Crystal & System & Method & Remark & Result \\
\hline
bond-breaking attack by aqueous F⁻, with NH$_4$⁺ present, on the Si–O bond of the low-k SiOCH model cluster Si(OSiH$_3$)(CH$_3$)$_2$–OSiH$_3$ & associative route in 1 M pre-associated etchant with 3 extra explicit solvent waters & ωB97M-V/SMD//B3LYP-D4 & this method missed its lab check & gas-phase electronic energy component of the Gibbs free energy of activation at 25 °C -26.1 kJ mol⁻¹; continuum solvation component of the Gibbs free energy barrier at 25 °C 36.1 kJ mol⁻¹; contribution of the zero-point energy change to the free energy of activation at 25 °C 8.9 kJ mol⁻¹; thermal contribution to the activation enthalpy (excluding zero-point energy) at 25 °C -2.1 kJ mol⁻¹; ΔG‡ − ΔH‡ at 25 °C (entropic term, −TΔS‡) 61.3 kJ mol⁻¹ \\
Si–C bond breaking by HF molecules in aqueous solution for SiF$_3$–C$_2$H$_5$, a cluster model of an unexposed or plasma-treated low-k dielectric film & 3 added explicit waters, c(etchant) = 1 mol/L, along the associative path & ωB97M-V/SMD//B3LYP-D4 & this method missed its lab check & gas-phase electronic energy component of the Gibbs free energy of activation at 25 °C 121.4 kJ mol⁻¹; continuum solvation component of the Gibbs free energy barrier at 25 °C -35.0 kJ mol⁻¹; contribution of the zero-point energy change to the free energy of activation at 25 °C -0.8 kJ mol⁻¹; thermal contribution to the activation enthalpy (excluding zero-point energy) at 25 °C 0.0 kJ mol⁻¹; ΔG‡ − ΔH‡ at 25 °C (entropic term, −TΔS‡) 50.9 kJ mol⁻¹ \\
Mo-O bond breaking by acid hydrolysis (H$_3$O⁺, aqueous) in the MoO$_2$(OH)-OMoO$_2$OH cluster model of MoO$_3$ & etchant at 1 mol/L, no additional explicit waters, hydrolysis path & ωB97M-V/SMD//B3LYP-D4 & this method missed its lab check; rough, as its top isn't a saddle; the metal has fewer neighbors than in many solids, so may react far more easily than its film; the metal may hold too few waters; with so few waters the barrier may be far off; ωB97M-V's barriers on metals are below measured ones; forms with a further bridge, which can be much lower, were left out & gas-phase electronic energy component of the Gibbs free energy of activation at 25 °C -76.2 kJ mol⁻¹; continuum solvation component of the Gibbs free energy barrier at 25 °C 77.1 kJ mol⁻¹; contribution of the zero-point energy change to the free energy of activation at 25 °C 3.9 kJ mol⁻¹; thermal contribution to the activation enthalpy (excluding zero-point energy) at 25 °C -2.0 kJ mol⁻¹; ΔG‡ − ΔH‡ at 25 °C (entropic term, −TΔS‡) 41.0 kJ mol⁻¹ \\
HCl-mediated Ge–O bond scission in the GeO$_2$ model cluster Ge(OGeH$_3$)$_2$(OH)-OGeH$_3$ in water & associative route in 1 M pre-associated etchant with 3 extra explicit solvent waters & ωB97M-V/SMD//B3LYP-D4 & this method missed its lab check & gas-phase electronic energy component of the Gibbs free energy of activation at 25 °C -135.6 kJ mol⁻¹; continuum solvation component of the Gibbs free energy barrier at 25 °C 95.4 kJ mol⁻¹; contribution of the zero-point energy change to the free energy of activation at 25 °C 9.2 kJ mol⁻¹; thermal contribution to the activation enthalpy (excluding zero-point energy) at 25 °C 2.4 kJ mol⁻¹; ΔG‡ − ΔH‡ at 25 °C (entropic term, −TΔS‡) 51.7 kJ mol⁻¹ \\
scission of the Si-N bond of Si(OH)$_3$-NHSiH$_3$ (a Si3N4 model cluster) by HF$_2$⁻ in aqueous solution & no further explicit waters, etchant at 1 mol/L, associative path & ωB97M-V/SMD//B3LYP-D4 & this method missed its lab check; with so few waters the barrier may be far off; ωB97M-V's Si-N barriers are far below those from measured etch rates & gas-phase electronic energy component of the Gibbs free energy of activation at 25 °C 57.4 kJ mol⁻¹; continuum solvation component of the Gibbs free energy barrier at 25 °C -29.9 kJ mol⁻¹; contribution of the zero-point energy change to the free energy of activation at 25 °C 6.4 kJ mol⁻¹; thermal contribution to the activation enthalpy (excluding zero-point energy) at 25 °C -4.4 kJ mol⁻¹; ΔG‡ − ΔH‡ at 25 °C (entropic term, −TΔS‡) 11.8 kJ mol⁻¹ \\
the aqueous cleavage of the Si-Ge bond of Si(GeH3)(OH)2-GeH3 (a cluster model of SiGe) by F⁻ & 6 further explicit waters, etchant at 1 mol/L, associative path & ωB97M-V/SMD//B3LYP-D4 & this method missed its lab check; ωB97M-V's barriers for Ge and SiGe are far above those from measured etch rates & gas-phase electronic energy component of the Gibbs free energy of activation at 25 °C -124.8 kJ mol⁻¹; continuum solvation component of the Gibbs free energy barrier at 25 °C 83.9 kJ mol⁻¹; contribution of the zero-point energy change to the free energy of activation at 25 °C 11.1 kJ mol⁻¹; thermal contribution to the activation enthalpy (excluding zero-point energy) at 25 °C -1.9 kJ mol⁻¹; ΔG‡ − ΔH‡ at 25 °C (entropic term, −TΔS‡) 60.5 kJ mol⁻¹ \\
Si–H bond of SiH$_2$(GeH$_3$)–H, a SiGe cluster model, cleaved by F⁻ with NH$_4$⁺ in water & associative route in 1 M pre-associated etchant with 3 extra explicit solvent waters & ωB97M-V/SMD//B3LYP-D4 & this method missed its lab check & gas-phase electronic energy component of the Gibbs free energy of activation at 25 °C -12.5 kJ mol⁻¹; continuum solvation component of the Gibbs free energy barrier at 25 °C 62.2 kJ mol⁻¹; contribution of the zero-point energy change to the free energy of activation at 25 °C -1.9 kJ mol⁻¹; thermal contribution to the activation enthalpy (excluding zero-point energy) at 25 °C 1.3 kJ mol⁻¹; ΔG‡ − ΔH‡ at 25 °C (entropic term, −TΔS‡) 45.8 kJ mol⁻¹ \\
aqueous cleavage of the Si-O bond of SiF-O at a corner of the prism Si6O9, on the edge between its two triangles, whose other corners bear H (a cluster model of SiO2) by HF2⁻ & 3 added explicit waters, c(etchant) = 1 mol/L, along the associative path & ωB97M-V/SMD//B3LYP-D4 & this method missed its lab check & gas-phase electronic energy component of the Gibbs free energy of activation at 25 °C -78.2 kJ mol⁻¹; continuum solvation component of the Gibbs free energy barrier at 25 °C 49.6 kJ mol⁻¹; contribution of the zero-point energy change to the free energy of activation at 25 °C 9.4 kJ mol⁻¹; thermal contribution to the activation enthalpy (excluding zero-point energy) at 25 °C 2.2 kJ mol⁻¹; ΔG‡ − ΔH‡ at 25 °C (entropic term, −TΔS‡) 52.2 kJ mol⁻¹ \\
the aqueous cleavage of the Si-H bond of Si(SiH3)3-H (a cluster model of silicon) by HF2⁻ & no further explicit waters, etchant at 1 mol/L, associative path & ωB97M-V/SMD//B3LYP-D4 & this method missed its lab check; with so few waters the barrier may be far off & gas-phase electronic energy component of the Gibbs free energy of activation at 25 °C -35.7 kJ mol⁻¹; continuum solvation component of the Gibbs free energy barrier at 25 °C 72.7 kJ mol⁻¹; contribution of the zero-point energy change to the free energy of activation at 25 °C 0.6 kJ mol⁻¹; thermal contribution to the activation enthalpy (excluding zero-point energy) at 25 °C 1.5 kJ mol⁻¹; ΔG‡ − ΔH‡ at 25 °C (entropic term, −TΔS‡) 35.4 kJ mol⁻¹ \\
HF-mediated Si–O bond scission in the SiO$_2$ model cluster Si(OSiH$_3$)F$_2$-OSiH$_3$ in water & 2 added explicit waters, c(etchant) = 1 mol/L, along the associative path & ωB97M-V/SMD//B3LYP-D4 & this method missed its lab check & gas-phase electronic energy component of the Gibbs free energy of activation at 25 °C -15.7 kJ mol⁻¹; continuum solvation component of the Gibbs free energy barrier at 25 °C -7.3 kJ mol⁻¹; contribution of the zero-point energy change to the free energy of activation at 25 °C 6.7 kJ mol⁻¹; thermal contribution to the activation enthalpy (excluding zero-point energy) at 25 °C -3.4 kJ mol⁻¹ \\
H$_2$O$_2$/NH$_3$-mediated oxidation of the Si-Si bond of SiH(OSiH$_3$)$_2$-SiH$_3$ (cluster model for native silicon oxide) in water & multi-step oxidation pathway, 3 extra explicit waters, 1 mol L⁻¹ pre-associated etchant & ωB97M-V/SMD//B3LYP-D4 & this method missed its lab check; rough, as its top isn't a saddle & gas-phase electronic energy component of the Gibbs free energy of activation at 25 °C 24.7 kJ mol⁻¹; continuum solvation component of the Gibbs free energy barrier at 25 °C -32.4 kJ mol⁻¹; contribution of the zero-point energy change to the free energy of activation at 25 °C 6.5 kJ mol⁻¹; thermal contribution to the activation enthalpy (excluding zero-point energy) at 25 °C -1.5 kJ mol⁻¹; ΔG‡ − ΔH‡ at 25 °C (entropic term, −TΔS‡) 60.1 kJ mol⁻¹ \\
HF-mediated In–As bond scission in the InAs model cluster In(OH)$_2$(H$_2$O)-AsH$_2$ in water & no further explicit solvent waters, etchant at 1 M, metal binds the new group first & ωB97M-V/SMD//B3LYP-D4 & this method missed its lab check; the metal has fewer neighbors than in many solids, so may react far more easily than its film; the metal may hold too few waters; ωB97M-V's barriers on metals are below measured ones & gas-phase electronic energy component of the Gibbs free energy of activation at 25 °C 148.7 kJ mol⁻¹; continuum solvation component of the Gibbs free energy barrier at 25 °C -27.3 kJ mol⁻¹; contribution of the zero-point energy change to the free energy of activation at 25 °C -10.4 kJ mol⁻¹; thermal contribution to the activation enthalpy (excluding zero-point energy) at 25 °C -6.3 kJ mol⁻¹; ΔG‡ − ΔH‡ at 25 °C (entropic term, −TΔS‡) 14.2 kJ mol⁻¹ \\
the aqueous cleavage of the Ge-O bond of GeF3-OSi(OH)3 (a cluster model of a silicate of Ge) by HF2⁻ & 3 further explicit waters, etchant at 1 mol/L, associative path & ωB97M-V/SMD//B3LYP-D4 & this method missed its lab check & gas-phase electronic energy component of the Gibbs free energy of activation at 25 °C 40.4 kJ mol⁻¹; continuum solvation component of the Gibbs free energy barrier at 25 °C 4.6 kJ mol⁻¹; contribution of the zero-point energy change to the free energy of activation at 25 °C -4.8 kJ mol⁻¹; thermal contribution to the activation enthalpy (excluding zero-point energy) at 25 °C 1.8 kJ mol⁻¹; ΔG‡ − ΔH‡ at 25 °C (entropic term, −TΔS‡) -5.1 kJ mol⁻¹ \\
aqueous Si-O scission with F⁻ as the etching species (Si(OH)$_2$F-OSi(OH)$_3$ cluster for SiO$_2$) & 6 added explicit waters, c(etchant) = 1 mol/L, along the associative path & ωB97M-V/SMD//B3LYP-D4 & this method missed its lab check & gas-phase electronic energy component of the Gibbs free energy of activation at 25 °C 49.6 kJ mol⁻¹; continuum solvation component of the Gibbs free energy barrier at 25 °C 14.6 kJ mol⁻¹; contribution of the zero-point energy change to the free energy of activation at 25 °C -2.8 kJ mol⁻¹; thermal contribution to the activation enthalpy (excluding zero-point energy) at 25 °C -1.4 kJ mol⁻¹; ΔG‡ − ΔH‡ at 25 °C (entropic term, −TΔS‡) 0.1 kJ mol⁻¹ \\
H$_2$SO$_4$-mediated Si–O bond scission in the SiO$_2$ model cluster Si(OSiH$_3$)$_2$F-OSiH$_3$ in water & associative route in 1 M pre-associated etchant with 3 extra explicit solvent waters & ωB97M-V/SMD//B3LYP-D4 & this method missed its lab check & gas-phase electronic energy component of the Gibbs free energy of activation at 25 °C -120.9 kJ mol⁻¹; continuum solvation component of the Gibbs free energy barrier at 25 °C 117.9 kJ mol⁻¹ \\
the aqueous cleavage of the Si-Si bond of Si(SiH3)F2-SiH3 (a cluster model of silicon) by F⁻ & 2 further explicit waters, etchant at 1 mol/L, associative path & ωB97M-V/SMD//B3LYP-D4 & this method missed its lab check & gas-phase electronic energy component of the Gibbs free energy of activation at 25 °C 67.0 kJ mol⁻¹; continuum solvation component of the Gibbs free energy barrier at 25 °C -6.5 kJ mol⁻¹; contribution of the zero-point energy change to the free energy of activation at 25 °C -4.1 kJ mol⁻¹; thermal contribution to the activation enthalpy (excluding zero-point energy) at 25 °C -1.5 kJ mol⁻¹; ΔG‡ − ΔH‡ at 25 °C (entropic term, −TΔS‡) 3.2 kJ mol⁻¹ \\
aqueous oxidation of the Ge-Si bond of Ge(OH)-Si at a corner of a ten-atom cage cut from silicon and capped with H, as on a (111) face, with Si elsewhere (a cluster model of SiGe) by H2O2 & multistep oxidation in 1 M etchant with 3 extra explicit solvent waters & ωB97M-V/SMD//B3LYP-D4 & this method missed its lab check; ωB97M-V's barriers for Ge and SiGe are far above those from measured etch rates & gas-phase electronic energy component of the Gibbs free energy of activation at 25 °C -18.0 kJ mol⁻¹; continuum solvation component of the Gibbs free energy barrier at 25 °C 49.7 kJ mol⁻¹; contribution of the zero-point energy change to the free energy of activation at 25 °C 0.7 kJ mol⁻¹; thermal contribution to the activation enthalpy (excluding zero-point energy) at 25 °C 1.6 kJ mol⁻¹; ΔG‡ − ΔH‡ at 25 °C (entropic term, −TΔS‡) 52.5 kJ mol⁻¹ \\
breaking by HF in the presence of H$_3$O⁺, in water, of the Si-Si bond of an edge SiHF-Si on a ten-atom silicon cage capped with H (a (100)-face cluster model of silicon) & associative route in 1 M pre-associated etchant with 3 extra explicit solvent waters & ωB97M-V/SMD//B3LYP-D4 & this method missed its lab check; B3LYP-D4 and ωB97M-V disagree, so the saddle may be misplaced & gas-phase electronic energy component of the Gibbs free energy of activation at 25 °C 88.9 kJ mol⁻¹; continuum solvation component of the Gibbs free energy barrier at 25 °C -47.5 kJ mol⁻¹; contribution of the zero-point energy change to the free energy of activation at 25 °C 3.3 kJ mol⁻¹; thermal contribution to the activation enthalpy (excluding zero-point energy) at 25 °C 1.9 kJ mol⁻¹; ΔG‡ − ΔH‡ at 25 °C (entropic term, −TΔS‡) 53.3 kJ mol⁻¹ \\
aqueous-phase rupture of the Si–O linkage by the OH⁻ ion in tin silicate modeled as the cluster SiF$_3$-OSn(OH)$_3$ & 3 added explicit waters, c(etchant) = 1 mol/L, along the associative path & ωB97M-V/SMD//B3LYP-D4 & this method missed its lab check; the metal has fewer neighbors than in many solids, so may react far more easily than its film; the metal may hold too few waters; forms with a further bridge, which can be much lower, were left out & gas-phase electronic energy component of the Gibbs free energy of activation at 25 °C 74.7 kJ mol⁻¹; continuum solvation component of the Gibbs free energy barrier at 25 °C -44.5 kJ mol⁻¹; contribution of the zero-point energy change to the free energy of activation at 25 °C -7.0 kJ mol⁻¹; thermal contribution to the activation enthalpy (excluding zero-point energy) at 25 °C -6.2 kJ mol⁻¹; ΔG‡ − ΔH‡ at 25 °C (entropic term, −TΔS‡) 13.5 kJ mol⁻¹ \\
aqueous-phase HCl attack cleaving the Ti–N linkage of the Ti(OH)$_3$-NH$_2$ cluster representing an oxidized titanium nitride surface & microsolvated by 3 additional H2O, c(preassociated etchant) = 1 mol/L, entering ligand first adds to the metal center & ωB97M-V/SMD//B3LYP-D4 & this method missed its lab check; the metal has fewer neighbors than in many solids, so may react far more easily than its film; the metal may hold too few waters; ωB97M-V's barriers on metals are below measured ones & gas-phase electronic energy component of the Gibbs free energy of activation at 25 °C 24.2 kJ mol⁻¹; continuum solvation component of the Gibbs free energy barrier at 25 °C 20.0 kJ mol⁻¹; contribution of the zero-point energy change to the free energy of activation at 25 °C -2.0 kJ mol⁻¹; thermal contribution to the activation enthalpy (excluding zero-point energy) at 25 °C -1.2 kJ mol⁻¹; ΔG‡ − ΔH‡ at 25 °C (entropic term, −TΔS‡) 2.7 kJ mol⁻¹ \\
aqueous cleavage of the Si-O bond of Si(OSiH3)2(O⁻)-OSiH3 (a cluster model of SiO2 in an alkali) by acid hydrolysis with H3O⁺ & 3 added explicit waters, c(etchant) = 1 mol/L, along the associative path & ωB97M-V/SMD//B3LYP-D4 & this method missed its lab check & gas-phase electronic energy component of the Gibbs free energy of activation at 25 °C 61.4 kJ mol⁻¹; continuum solvation component of the Gibbs free energy barrier at 25 °C -15.5 kJ mol⁻¹; contribution of the zero-point energy change to the free energy of activation at 25 °C 7.7 kJ mol⁻¹; thermal contribution to the activation enthalpy (excluding zero-point energy) at 25 °C -8.5 kJ mol⁻¹; ΔG‡ − ΔH‡ at 25 °C (entropic term, −TΔS‡) 21.1 kJ mol⁻¹ \\
reaction in which Cl$_2$ oxidizes the Si-Si bond of the silicon model cluster Si(SiH$_3$)(OH)$_2$-SiH$_3$ in water & one-step oxidation, [etchant] = 1 M, 3 extra explicit H2O & ωB97M-V/SMD//B3LYP-D4 & this method missed its lab check & gas-phase electronic energy component of the Gibbs free energy of activation at 25 °C 9.1 kJ mol⁻¹; continuum solvation component of the Gibbs free energy barrier at 25 °C -1.9 kJ mol⁻¹; contribution of the zero-point energy change to the free energy of activation at 25 °C 7.1 kJ mol⁻¹; thermal contribution to the activation enthalpy (excluding zero-point energy) at 25 °C -1.0 kJ mol⁻¹; ΔG‡ − ΔH‡ at 25 °C (entropic term, −TΔS‡) 55.6 kJ mol⁻¹ \\
Si–Cl bond cleavage by F⁻ in Si(SiH$_3$)$_3$–Cl (a cluster model of halogen-etched silicon) in aqueous solution & 6 added explicit waters, c(etchant) = 1 mol/L, along the associative path & ωB97M-V/SMD//B3LYP-D4 & this method missed its lab check; rough, as its top isn't a saddle & gas-phase electronic energy component of the Gibbs free energy of activation at 25 °C -59.7 kJ mol⁻¹; continuum solvation component of the Gibbs free energy barrier at 25 °C 26.8 kJ mol⁻¹; contribution of the zero-point energy change to the free energy of activation at 25 °C 4.4 kJ mol⁻¹; thermal contribution to the activation enthalpy (excluding zero-point energy) at 25 °C 2.2 kJ mol⁻¹; ΔG‡ − ΔH‡ at 25 °C (entropic term, −TΔS‡) 48.8 kJ mol⁻¹ \\
Si-N bond breaking by acid hydrolysis (H$_3$O⁺, aqueous) in the SiF$_3$-N(CH$_3$)SiH$_3$ cluster model of SiCN & 3 added explicit waters, c(etchant) = 1 mol/L, along the associative path & ωB97M-V/SMD//B3LYP-D4 & this method missed its lab check; ωB97M-V's Si-N barriers are far below those from measured etch rates & gas-phase electronic energy component of the Gibbs free energy of activation at 25 °C 21.6 kJ mol⁻¹; continuum solvation component of the Gibbs free energy barrier at 25 °C -30.0 kJ mol⁻¹; contribution of the zero-point energy change to the free energy of activation at 25 °C 8.7 kJ mol⁻¹; thermal contribution to the activation enthalpy (excluding zero-point energy) at 25 °C -6.1 kJ mol⁻¹; ΔG‡ − ΔH‡ at 25 °C (entropic term, −TΔS‡) 67.8 kJ mol⁻¹ \\
aqueous cleavage of the Ge-O bond in Ge(GeH$_3$)$_3$-OGeH$_3$ (cluster model of germanium's native oxide) by HCl & associative route in 1 M pre-associated etchant with 3 extra explicit solvent waters & ωB97M-V/SMD//B3LYP-D4 & this method missed its lab check; rough, as its top isn't a saddle & gas-phase electronic energy component of the Gibbs free energy of activation at 25 °C -25.0 kJ mol⁻¹; continuum solvation component of the Gibbs free energy barrier at 25 °C -12.7 kJ mol⁻¹; contribution of the zero-point energy change to the free energy of activation at 25 °C 7.1 kJ mol⁻¹; thermal contribution to the activation enthalpy (excluding zero-point energy) at 25 °C 2.9 kJ mol⁻¹; ΔG‡ − ΔH‡ at 25 °C (entropic term, −TΔS‡) 50.5 kJ mol⁻¹ \\
the aqueous oxidation of the Si-Si bond of Si(SiH3)(OH)2-SiH3 (a cluster model of silicon) by HO2⁻ & 2 further explicit waters, etchant at 1 mol/L, multistep oxidation & ωB97M-V/SMD//B3LYP-D4 & this method missed its lab check & gas-phase electronic energy component of the Gibbs free energy of activation at 25 °C 38.4 kJ mol⁻¹; continuum solvation component of the Gibbs free energy barrier at 25 °C -15.2 kJ mol⁻¹; contribution of the zero-point energy change to the free energy of activation at 25 °C -4.1 kJ mol⁻¹; thermal contribution to the activation enthalpy (excluding zero-point energy) at 25 °C 1.3 kJ mol⁻¹; ΔG‡ − ΔH‡ at 25 °C (entropic term, −TΔS‡) -2.5 kJ mol⁻¹ \\
HBr-mediated Ti–O bond scission in the TiO$_2$ model cluster Ti(OH)$_3$-OTi(OH)$_3$ in water & microsolvated by 3 additional H2O, c(preassociated etchant) = 1 mol/L, entering ligand first adds to the metal center & ωB97M-V/SMD//B3LYP-D4 & this method missed its lab check; rough, as its top isn't a saddle; the metal has fewer neighbors than in many solids, so may react far more easily than its film; the metal may hold too few waters; ωB97M-V's barriers on metals are below measured ones; forms with a further bridge, which can be much lower, were left out & gas-phase electronic energy component of the Gibbs free energy of activation at 25 °C 17.6 kJ mol⁻¹; continuum solvation component of the Gibbs free energy barrier at 25 °C 30.5 kJ mol⁻¹; contribution of the zero-point energy change to the free energy of activation at 25 °C 1.1 kJ mol⁻¹; thermal contribution to the activation enthalpy (excluding zero-point energy) at 25 °C -3.1 kJ mol⁻¹; ΔG‡ − ΔH‡ at 25 °C (entropic term, −TΔS‡) 6.6 kJ mol⁻¹ \\
the aqueous cleavage of the Ge-Si bond of GeH2F-SiH3 (a cluster model of SiGe) by F⁻ & 3 further explicit waters, etchant at 1 mol/L, direct path with no adduct & ωB97M-V/SMD//B3LYP-D4 & this method missed its lab check; ωB97M-V's barriers for Ge and SiGe are far above those from measured etch rates & gas-phase electronic energy component of the Gibbs free energy of activation at 25 °C 55.8 kJ mol⁻¹; continuum solvation component of the Gibbs free energy barrier at 25 °C 37.0 kJ mol⁻¹; contribution of the zero-point energy change to the free energy of activation at 25 °C 2.8 kJ mol⁻¹; thermal contribution to the activation enthalpy (excluding zero-point energy) at 25 °C 1.9 kJ mol⁻¹; ΔG‡ − ΔH‡ at 25 °C (entropic term, −TΔS‡) 46.9 kJ mol⁻¹ \\
the aqueous oxidation of the Si-Ge bond of Si(GeH3)(OH)2-GeH3 (a cluster model of SiGe) by HO2⁻ & 6 further explicit waters, etchant at 1 mol/L, multistep oxidation & ωB97M-V/SMD//B3LYP-D4 & this method missed its lab check; ωB97M-V's barriers for Ge and SiGe are far above those from measured etch rates & gas-phase electronic energy component of the Gibbs free energy of activation at 25 °C 16.3 kJ mol⁻¹; continuum solvation component of the Gibbs free energy barrier at 25 °C 22.5 kJ mol⁻¹; contribution of the zero-point energy change to the free energy of activation at 25 °C -1.4 kJ mol⁻¹; thermal contribution to the activation enthalpy (excluding zero-point energy) at 25 °C -1.4 kJ mol⁻¹; ΔG‡ − ΔH‡ at 25 °C (entropic term, −TΔS‡) 2.6 kJ mol⁻¹ \\
aqueous cleavage of the Si-O bond of Si(OH)2-O in the ring Si(OH)2O(SiH2O)2 (a cluster model of strained SiO2) by OH⁻ with N(CH3)4⁺ & associative route in 1 M pre-associated etchant with 3 extra explicit solvent waters & ωB97M-V/SMD//B3LYP-D4 & this method missed its lab check & gas-phase electronic energy component of the Gibbs free energy of activation at 25 °C 9.5 kJ mol⁻¹; continuum solvation component of the Gibbs free energy barrier at 25 °C 46.9 kJ mol⁻¹; contribution of the zero-point energy change to the free energy of activation at 25 °C -5.8 kJ mol⁻¹; thermal contribution to the activation enthalpy (excluding zero-point energy) at 25 °C -3.6 kJ mol⁻¹; ΔG‡ − ΔH‡ at 25 °C (entropic term, −TΔS‡) 8.9 kJ mol⁻¹ \\
NH$_3$-assisted hydrolysis of the Si–Si bond in the silicon cluster model SiHF$_2$-SiH$_3$ in aqueous solution & 3 added explicit waters, c(etchant) = 1 mol/L, along the associative path & ωB97M-V/SMD//B3LYP-D4 & this method missed its lab check & gas-phase electronic energy component of the Gibbs free energy of activation at 25 °C 101.5 kJ mol⁻¹; continuum solvation component of the Gibbs free energy barrier at 25 °C -40.4 kJ mol⁻¹; contribution of the zero-point energy change to the free energy of activation at 25 °C -6.6 kJ mol⁻¹; thermal contribution to the activation enthalpy (excluding zero-point energy) at 25 °C -0.9 kJ mol⁻¹; ΔG‡ − ΔH‡ at 25 °C (entropic term, −TΔS‡) 0.3 kJ mol⁻¹ \\